Computed values

At the RPBE//rev-vdW-DF2 level, the reaction Mo(NH)I3* → MoI3* + NH* on Mo/N-terminated β-Mo2N(001) (remark: this method puts whole depositions too far uphill; the program warned about an electronic state) shows a ΔE_r (each adsorbed species calculated separately) of 0.65 eV.
At the r2SCAN-D4//ωB97X-D3(BJ) level, the removal of one hydrogen atom from an isolated GaH(OH) molecule to leave Ga(OH) (remark: not checked against measurements) shows a bond dissociation energy D_0 of 1.21 eV.
According to ωB97M-V/SMD//B3LYP-D4, the intermediate in the aqueous cleavage of the Si-C bond of Si(OH)3-CH2SiH3 (a cluster model of SiC or SiCO) by HF (no further explicit waters, etchant at 1 mol/L, associative path; at this point: adduct) has a WBI(Si–C_leaving) of 0.76, an IAO partial charge of the central Si of 1.85 e, a charge of the departing C atom in the intrinsic atomic orbital basis of -1.13 e and a Wiberg bond index of the newly formed Si–F bond of 0.48.
According to r2SCAN+rVV10, wz-Al₀.₆₇Sc₀.₃₃N with Ge and compensating vacancies on 12.5% and 4.17% of the cation lattice sites, respectively (zero stress, single Al₂₄Sc₁₆Ge₆N₄₈ SQS, homogeneous polarization switching via the nonpolar h-BN-like phase) (remark: not checked against measurements) has a transition-state energy for polarization switching, relative to the initial polar state of 112.0 meV per formula unit, an energy difference between the reversed and initial states at fixed dopant positions of 0.0 meV per formula unit and a P_s = ΔP/2 along the c axis of 107.7 μC cm⁻².
According to optB88-vdW//rev-vdW-DF2, the reaction TiCl4* + SiCl3* → TiCl3* + SiCl4* on Si-terminated C49-TiSi2(021) (axes a < c < b) (remark: the same calculation in rev-vdW-DF2 missed its lab check; the path may rise further; only an estimate, as no saddle converged; further bonds break past the saddle; the top lies below the separated reactants or products) has an activation barrier from reactants adsorbed at infinite separation of -0.01 eV.
At the HSE06 level, an interstitial O₂ molecule in a-GaZnO with Ga:Zn = 1:2 (site by a void, relaxed structure for q = 0: triplet O₂, zero metal coordination on each O) (remark: a learned potential made the glass; not checked against measurements, and a related check on crystals missed; one site in one model; includes a lasting rearrangement of the glass) shows an effective electron correlation energy (U) of 0.24 eV.
According to r2SCAN + T-matrix and Boltzmann transport, Nᵢ in Si (charge-neutral, 1 unpaired spin) (remark: this method missed its lab check; leaves out scattering by the defect's spin or reorientation) has a lattice thermal conductivity at 300 K for a defect concentration of 1 × 10¹⁷ cm⁻³ of 165 W/m-K, a 300 K lattice thermal conductivity at a defect density of 1E18 cm-3 of 163 W/m-K, a lattice thermal conductivity at 300 K for a defect concentration of 1 × 10¹⁹ cm⁻³ of 149 W/m-K, a κ_ph (T = 300 K, N_def = 1 × 10²⁰ cm⁻³) of 100 W/m-K and a lattice part of the thermal conductivity at 300 K with 1 × 10²¹ defects per cm³ of 48.1 W/m-K.
At the HSE06 ΔSCF level, a Si atom (bonded to 1 O at 1.65 Å and 3 C at 1.84 to 1.90 Å; 0.8 Å into the 4H-SiC from the interface) in a stack of SiO2 on 4H-SiC(11-20) (remark: atoms' shifts narrowly missed their lab check; one small model of the interface; the frozen core made Si's shifts 12% too large in test molecules) shows a ΔBE(Si 2p) vs. the 4H-SiC interior mean of 0.58 eV.
According to PBEsol on HSE06 geometries, B_Si–Hᵢ in quartz (SiO₂) in P3₂21 (charge -1, spin 1/2, about C1 symmetry, nucleus: H with 6 O at 2.21 to 2.49 Å and 2 Si at 2.37 to 2.47 Å, part of the defect and with the most spin) (remark: this charge is never the stable one) has an isotropic hyperfine constant a of the ¹H nucleus of 1310 MHz, an axial component b of the ¹H hyperfine tensor (with A∥ = a + 2b) of 3.25 MHz and a Voronoi spin population of the atom of 0.773 electrons.
According to scalar-relativistic r2SCAN, an isolated pair of neutral Mg and Bi atoms (lowest electronic state found, relative to the separate atoms) (remark: not checked against measurements) has a pair interaction energy at an interatomic distance of 0.25 Å of 9417.9 eV, a pair interaction energy at an interatomic distance of 0.3 Å of 6065.4 eV, a pair interaction energy at an interatomic distance of 0.35 Å of 4106.2 eV, a pair interaction energy at an interatomic distance of 0.4 Å of 2880.4 eV, a pair interaction energy at an interatomic distance of 0.45 Å of 2065.3 eV and a pair interaction energy at an interatomic distance of 0.5 Å of 1507.6 eV.
At the LC-ωPBE-D3(BJ)/SMD//B3LYP-D4 level, the aqueous cleavage of the Si-O bond of Si(OH)2-O in the ring Si(OH)2O(Si(OH)2O)3 (a cluster model of SiO2) by HF with H3O⁺ (associative reaction path, 1 M etchant as a preformed complex, 3 added explicit waters) (remark: this method missed its lab check) shows a relative Gibbs energy of the post-reaction complex (25 °C, separated reactants as zero) of -1.6 kJ mol⁻¹.
According to rev-vdW-DF2//r2SCAN+rVV10, the reaction iPrOH → OiPr* + H* (by O-H scission, with the H going to the surface's N; iPrOH = isopropanol) on bare TiN(100) (1.16 nm² cell) (remark: r2SCAN+rVV10 missed its lab check on barriers; its electronic state is in doubt) has an energy barrier with respect to the adsorbed state of 0.38 eV.
According to r2SCAN + Boltzmann transport with a constant mean free path, MgAuGa in P6̄2m (r2SCAN lattice parameters and atomic positions) (remark: this method missed its lab check; the mean Hall coefficient's sign depends on the scattering that is assumed; the bands' parts of the mean Hall coefficient nearly cancel, so unequal scattering could change even its sign) has a low-field Hall coefficient R_0 for H ∥ a at T = 295 K of -0.436 ×10⁻¹⁰ m³/C, an ordinary weak-field Hall coefficient at 295 K with the field along the c axis (negative for electron-like carriers) of 0.294 ×10⁻¹⁰ m³/C and an ordinary R_H at 295 K (low-field limit, directional average, negative if electron-like) of -0.193 ×10⁻¹⁰ m³/C.
According to HSE06 on r2SCAN geometries, an O atom (bonded to 1 Ga and 3 Zn at 1.86 to 2.05 Å) in amorphous InGaZnO₄ with a low mass density of 4.75 g cm⁻³ (quenched sample no. 2, free of defects) (remark: such values missed their lab check; a learned potential made the glass) has a ¹⁷O quadrupolar coupling constant C_Q of 1.79 MHz.
According to rev-vdW-DF2//r2SCAN+rVV10, the etch step (*Ge)(*GeH)(*Si)Si(OH) + HF(g) → (*Ge)(*GeH)SiF(OH) + *SiH (HF breaking the Si-Si back bond) on Si₀.₅Ge₀.₅(100) surface with OH on the Si atom and H on the Ge atom of every dimer, on alternating sides of the dimer row (reactant geometry at Si: r(Si–O) = 1.66, r(Si–Si) = 2.36, r(Si–Ge) = 2.40 and 2.47 Å, scissile bond 2.36 Å, A_cell = 1.22 nm²) (remark: r2SCAN+rVV10 missed its lab check on barriers; one random arrangement of the alloy) has a reaction barrier measured from the adsorbed initial state of 1.66 eV, a TS energy relative to isolated reactants of 0.97 eV and an activation energy of the reverse reaction of 1.88 eV.
According to B2GP-PLYP-D3(BJ)//ωB97X-D3(BJ), the gas-phase dissociative ionization e⁻ + RhCp(CO)(OH2) → Rh(CO)(OH2) + Cp⁺ + 2 e⁻ (remark: not checked against measurements) has an E_th (thermochemical, 0 K) of 11.22 eV.